When the (001) surface of tetragonal FeZn2 [I4_1/amd, #141] (21.8 Å film) is calculated with GGA-PBEsol, the mean nearest-neighbour distance is 2.548 Å, the separation of the film's two opposite outermost atomic planes is 20.32 Å and the minimum nearest-neighbour distance is 2.485 Å.
When the (11-20) surface of RbLiPbCl6 [P312] (6.6 Å film) is calculated with HSE06 hybrid DFT, the mean nearest-neighbour distance is 2.504 Å, the separation of the film's two opposite outermost atomic planes is 7.755 Å and the minimum nearest-neighbour distance is 2.349 Å.
When the (11-20) surface of rhombohedral ordered Cd0.75Zn0.25S [R3m, #160] (8.1 Å film) is calculated with HSE06 hybrid DFT, the mean nearest-neighbour distance is 2.415 Å, the separation of the film's two opposite outermost atomic planes is 6.603 Å and the minimum nearest-neighbour distance is 2.268 Å.
When the (0001) surface of trigonal Pt2Au [P-3m1, #164] (13.9 Å film) is calculated with r2SCAN meta-GGA, the mean nearest-neighbour distance is 2.802 Å, the separation of the film's two opposite outermost atomic planes is 11.77 Å and the minimum nearest-neighbour distance is 2.799 Å.
When a (100) film of HgZnSe2 (about 11 Å thick ({10-10} on the underlying hexagonal axes), with Te for the outermost Se) is calculated with GGA-PBEsol, the mean nearest-neighbour distance is 2.501 Å, the geometric thickness (center to center of the outermost atoms) is 9.523 Å and the substituent–host NN distance in the slab is 2.513 Å.
We ran r2SCAN meta-GGA on the (11-20) surface of rhombohedral Sc4Pt2CuZn [R-3m, #166] (9.2 Å film) and found that its mean nearest-neighbour distance is 2.702 Å, its separation of the film's two opposite outermost atomic planes is 7.154 Å and its minimum nearest-neighbour distance is 2.610 Å.
When the (100) surface of tetragonal MnAl3 [P4_2/mnm, #136] (9.3 Å film) is calculated with r2SCAN meta-GGA (remark: doubtful), the mean nearest-neighbour distance is 2.425 Å, the separation of the film's two opposite outermost atomic planes is 8.261 Å and the minimum nearest-neighbour distance is 2.362 Å.
When the (010) surface of monoclinic Sc2NO [C2/c, #15] (12.5 Å film) is calculated with r2SCAN meta-GGA, the mean nearest-neighbour distance is 2.161 Å, the separation of the film's two opposite outermost atomic planes is 11.11 Å and the minimum nearest-neighbour distance is 2.036 Å.
When the (100) surface of tetragonal Pb4SnSSe4 [I4/m, #87] (4.8 Å film) is calculated with r2SCAN meta-GGA, the mean nearest-neighbour distance is 2.830 Å, the separation of the film's two opposite outermost atomic planes is 3.818 Å and the minimum nearest-neighbour distance is 2.774 Å.
We ran r2SCAN meta-GGA on the (101) surface of tetragonal MgZr2Au3 [P4/mmm, #123] (11.9 Å film) and found that its mean nearest-neighbour distance is 2.830 Å, its separation of the film's two opposite outermost atomic planes is 11.10 Å and its minimum nearest-neighbour distance is 2.765 Å.
When the (010) surface of monoclinic Rb2CaZn2Se4 [C2/m, #12] (8.2 Å film) is calculated with HSE06 hybrid DFT, the mean nearest-neighbour distance is 2.650 Å, the separation of the film's two opposite outermost atomic planes is 6.699 Å and the minimum nearest-neighbour distance is 2.271 Å.
We ran HSE06 hybrid DFT on the (11-20) surface of ilmenite-type zinc metastannate (5.3 Å film) and found that its mean nearest-neighbour distance is 1.980 Å, its separation of the film's two opposite outermost atomic planes is 4.418 Å and its minimum nearest-neighbour distance is 1.944 Å.
We ran r2SCAN meta-GGA on the (001) surface of tetragonal BaPt4Si4 [I4/m, #87] (9.2 Å film) and found that its mean nearest-neighbour distance is 2.485 Å, its separation of the film's two opposite outermost atomic planes is 7.785 Å and its minimum nearest-neighbour distance is 2.348 Å.
When the (100) surface of CaCu2Al2 [I4/mmm] (6.2 Å film) is calculated with r2SCAN meta-GGA, the mean nearest-neighbour distance is 2.543 Å, the separation of the film's two opposite outermost atomic planes is 4.242 Å and the minimum nearest-neighbour distance is 2.327 Å.
When the (10-10) surface of hexagonal CrPdAs [P-62m, #189] (11.2 Å film) is calculated with GGA-PBEsol, the mean nearest-neighbour distance is 2.455 Å, the separation of the film's two opposite outermost atomic planes is 9.418 Å and the minimum nearest-neighbour distance is 2.377 Å.
We ran r2SCAN meta-GGA on the (101) surface of tetragonal V4Pt5Au [P4/mmm, #123] (10.7 Å film) (remark: doubtful) and found that its mean nearest-neighbour distance is 2.610 Å, its separation of the film's two opposite outermost atomic planes is 10.08 Å and its minimum nearest-neighbour distance is 2.495 Å.
When the (001) surface of monoclinic Y3Pt2Ni [P2_1/m, #11] (10.5 Å film) is calculated with r2SCAN meta-GGA, the mean nearest-neighbour distance is 2.780 Å, the separation of the film's two opposite outermost atomic planes is 9.393 Å and the minimum nearest-neighbour distance is 2.676 Å.
When the (110) surface of tetragonal V2FeNiSn2 [I-42d, #122] (4.1 Å film) is calculated with GGA-PBEsol, the mean nearest-neighbour distance is 2.278 Å, the separation of the film's two opposite outermost atomic planes is 2.894 Å and the minimum nearest-neighbour distance is 1.966 Å.
When the (10-10) surface of ZrCuAl [P-62m] (11.3 Å film) is calculated with r2SCAN meta-GGA, the mean nearest-neighbour distance is 2.562 Å, the separation of the film's two opposite outermost atomic planes is 10.00 Å and the minimum nearest-neighbour distance is 2.495 Å.
We ran r2SCAN meta-GGA on the (010) surface of monoclinic IrIn [C2/m, #12] (8.9 Å film) and found that its mean nearest-neighbour distance is 2.702 Å, its separation of the film's two opposite outermost atomic planes is 7.306 Å and its minimum nearest-neighbour distance is 2.671 Å.
When the (100) surface of tetragonal ordered Sr0.5Ca0.5Te2 [P4/nbm, #125] (6.8 Å film) is calculated with HSE06 hybrid DFT, the mean nearest-neighbour distance is 2.943 Å, the separation of the film's two opposite outermost atomic planes is 5.716 Å and the minimum nearest-neighbour distance is 2.779 Å.
When the (10-10) surface of hexagonal HfCuZn [P-62m, #189] (11.7 Å film) is calculated with r2SCAN meta-GGA, the mean nearest-neighbour distance is 2.560 Å, the separation of the film's two opposite outermost atomic planes is 10.31 Å and the minimum nearest-neighbour distance is 2.466 Å.
We ran r2SCAN meta-GGA on the (100) surface of tetragonal CdHg2Te3 [I-4m2, #119] (4.6 Å film) and found that its mean nearest-neighbour distance is 2.763 Å, its separation of the film's two opposite outermost atomic planes is 2.910 Å and its minimum nearest-neighbour distance is 2.762 Å.
When the (110) surface of cubic MnRuNiAl [F-43m, #216] (8.2 Å film) is calculated with r2SCAN meta-GGA, the mean nearest-neighbour distance is 2.490 Å, the separation of the film's two opposite outermost atomic planes is 6.349 Å and the minimum nearest-neighbour distance is 2.419 Å.
When the (110) surface of Hf2FeCu [Fm-3m] (6.7 Å film) is calculated with r2SCAN meta-GGA, the mean nearest-neighbour distance is 2.680 Å, the separation of the film's two opposite outermost atomic planes is 4.491 Å and the minimum nearest-neighbour distance is 2.578 Å.
When the (010) surface of monoclinic Hf6C5O [C2/m, #12] (14.6 Å film) is calculated with r2SCAN meta-GGA, the mean nearest-neighbour distance is 2.224 Å, the separation of the film's two opposite outermost atomic planes is 12.95 Å and the minimum nearest-neighbour distance is 2.162 Å.
We ran r2SCAN meta-GGA on the (10-10) surface of ZrTi5 [P-62m] (8.9 Å film) and found that its mean nearest-neighbour distance is 2.843 Å, its separation of the film's two opposite outermost atomic planes is 7.283 Å and its minimum nearest-neighbour distance is 2.819 Å.
When a (100) slab of V2WSi2 (about 10 Å thick (on the ordered crystal's own axes), with Mo for the outermost V) is calculated with GGA-PBEsol, the mean nearest-neighbour distance is 2.431 Å, the geometric thickness (center to center of the outermost atoms) is 8.417 Å and the substituent–host NN distance in the slab is 2.403 Å.
We ran r2SCAN meta-GGA on the (001) surface of tetragonal Ba3Ca4 [I4/mmm, #139] (15.5 Å film) and found that its mean nearest-neighbour distance is 4.004 Å, its separation of the film's two opposite outermost atomic planes is 13.32 Å and its minimum nearest-neighbour distance is 3.879 Å.
We ran r2SCAN meta-GGA on the (110) surface of tetragonal Sc4RuPd3 [P4/mmm, #123] (4.5 Å film) and found that its mean nearest-neighbour distance is 2.634 Å, its separation of the film's two opposite outermost atomic planes is 2.362 Å and its minimum nearest-neighbour distance is 2.581 Å.
We ran r2SCAN meta-GGA on the (100) surface of orthorhombic Rh3In [Pmmn, #59] (4.5 Å film) and found that its mean nearest-neighbour distance is 2.651 Å, its separation of the film's two opposite outermost atomic planes is 2.914 Å and its minimum nearest-neighbour distance is 2.590 Å.
When the (10-10) surface of hexagonal Y3Ni2CuAl3 [P-62m, #189] (12.1 Å film) is calculated with r2SCAN meta-GGA, the mean nearest-neighbour distance is 2.649 Å, the separation of the film's two opposite outermost atomic planes is 10.76 Å and the minimum nearest-neighbour distance is 2.511 Å.